Benchmark for Na3Mn5Si8O24 (C2/m)

Density. Calculations give 3.49 g/cm³ with r2SCAN+U+rVV10. In the lab it is 3.45 g/cm³ (ungarettiite, single crystal, from X-ray cell) and 3.52 g/cm³ (ungarettiite, single crystal, measured specific gravity).